| compound | system | functional | remark | ΔE_rxn (electronic) [eV] | reaction Gibbs energy at 200 °C with all gaseous species at partial pressures of 1 bar [eV] | reaction Gibbs energy at 300 °C with all gaseous species at partial pressures of 1 bar [eV] | reaction Gibbs energy at 400 °C with all gaseous species at partial pressures of 1 bar [eV] |
|---|---|---|---|---|---|---|---|
| reaction Mo((CH3)3CN)2Cl2(g) + 9 H2O2(g) → Mo(s) + 2 CH3CN(g) + 4 CO(g) + 2 HCl(g) + 14 H2O(g) | - | rev-vdW-DF2 | this method missed its lab check, putting depositions too far uphill | -18.48 | -27.84 | -29.61 | -31.35 |
| reaction Ru(dmbd)(CO)3(g) + 6 (CH3)2NNH2(g) → Ru(s) + 6 CH3NCH2(g) + 6 HCN(g) + 3 CO(g) + 11 H2(g) | dmbd: 2,3-dimethylbutadiene | RPBE//rev-vdW-DF2 | this method missed its lab check, putting depositions too far uphill | 11.60 | -4.71 | -7.42 | -10.16 |